DFT results

In4P6N12S in Cm, #8
functional: r2SCAN + spin-orbit coupling
remark: The undoped crystal's own electrons and holes change the coefficient by 10 μV/K or more up to 10¹⁹ per cm³ at 900 K, and the second set's often at heavier doping and lower temperature too. Those values hang on the gap, and on giving electrons and holes the same relaxation time. r2SCAN usually makes a gap too narrow. HSE06 gives these bands a gap of 1.52 eV
Seebeck coefficient α (undoped, direction of maximum σ, T = 600 K): -31 μV K⁻¹
Seebeck coefficient α (undoped, direction of maximum σ, T = 900 K): -8 μV K⁻¹
intrinsic thermopower along the second most conductive direction at 600 K: 109 μV K⁻¹
intrinsic thermopower along the second most conductive direction at 900 K: 74 μV K⁻¹
600 K undoped thermopower along the axis of third-highest σ: -516 μV K⁻¹
900 K undoped thermopower along the axis of third-highest σ: -396 μV K⁻¹

Gd2CaK7B15O30 in R32, #155
functional: r2SCAN
remark: has imaginary modes
frequency of the most unstable phonon mode: -32 cm-1
maximum phonon frequency: 1528 cm-1

schiavinatoite (NbBO4), holes
functional: r2SCAN + spin-orbit coupling
Seebeck coefficient at 600 K and a carrier concentration of 1e+18 cm⁻³: 718 μV K⁻¹
Seebeck coefficient at 600 K and a carrier concentration of 1e+19 cm⁻³: 519 μV K⁻¹
Seebeck coefficient at 600 K and a carrier concentration of 1e+20 cm⁻³: 322 μV K⁻¹
Seebeck coefficient at 600 K and a carrier concentration of 1e+21 cm⁻³: 141 μV K⁻¹

GeO in Pmn2_1, #31
functional: r2SCAN and r2SCAN+rVV10
remark: signs depend on the cell's orientation
ionic Pockels tensor component r33^ion: -1.98 pm/V
ionic Pockels tensor component r23^ion: -0.22 pm/V
ionic Pockels tensor component r42^ion: -0.16 pm/V
ionic Pockels tensor component r13^ion: -1.44 pm/V
ionic Pockels tensor component r51^ion: 0.14 pm/V

SmKP2S6 in P2_1, #4, evaluated at temperature T = 300 K
functional: r2SCAN
median heat-carrier MFP: 29 nm
median heat-carrier speed: 2.1 km s⁻¹
median heat-carrier lifetime: 13 ps

TiMgF6 in Fm-3m, #225
functional: r2SCAN
remark: has imaginary modes; without LO-TO splitting
ω_max(Γ): 681 cm-1

K2GeAs2 in Ibam, #72
functional: r2SCAN+rVV10
u_rms(K) along a at 298 K: 0.154 Å
root-mean-square displacement of potassium atoms along b at 298 K: 0.155 Å
square root of the c-axis mean-square displacement (MSD) of K at 298 K: 0.182 Å
u_rms(Ge) along a at 298 K: 0.118 Å
root-mean-square displacement of germanium atoms along b at 298 K: 0.124 Å
square root of the c-axis mean-square displacement (MSD) of Ge at 298 K: 0.105 Å

Zn2MgP2 in P-3m1, #164
functional: HSE06 + spin-orbit coupling
intrinsic S at 600 K: -587 μV K⁻¹
intrinsic S at 900 K: -390 μV K⁻¹

RhPO4 in Imma, #74, holes
functional: HSE06 + spin-orbit coupling
Seebeck coefficient at 600 K and a carrier concentration of 1e+18 cm⁻³: 753 μV K⁻¹
Seebeck coefficient at 600 K and a carrier concentration of 1e+19 cm⁻³: 555 μV K⁻¹
Seebeck coefficient at 600 K and a carrier concentration of 1e+20 cm⁻³: 357 μV K⁻¹
Seebeck coefficient at 600 K and a carrier concentration of 1e+21 cm⁻³: 165 μV K⁻¹

Gd2SnI2 in P-3m1, at 600 K
functional: r2SCAN+rVV10
median phonon group velocity (heat-carrying modes, minimum-κ direction): 0.76 km s⁻¹
median lifetime of heat-carrying phonons along the direction of lowest thermal conductivity: 34 ps

AlBaGeF in P4/nmm, #129, evaluated at temperature T = 300 K
functional: r2SCAN
lattice thermal conductivity: 5.9 W/(m·K)
isotopically pure κ_ph: 6.1 W/(m·K)
lattice thermal conductivity at a crystallite size of 100 nm: 4.1 W/(m·K)
thermal diffusivity due to phonons: 3.4 mm²/s
volumetric specific heat at constant volume: 1.75 MJ/(m³ K)
C_v-weighted anharmonic phonon linewidth as % of frequency: 1.3

GaInCu2Te2Se2 in C2, #5, evaluated at temperature T = 300 K
functional: r2SCAN+rVV10
ω at 50% κ_ph accumulation (100 nm grains): 41 cm-1
ω at 90% κ_ph accumulation (100 nm grains): 88 cm-1